Simulation summary

crystal & symmetry & system & functional & remark & net magnetic moment μ [μB per atom] \\
\hline
K2MnH6(110) surface & Fm-3m, cubic & 8.6 Å thick film & MS0 & - & 0.33 \\
TiFePt2 & I4/mmm & (100) surface, 7.7 Å film & DFT (PBEsol) & doubtful & 0.55 \\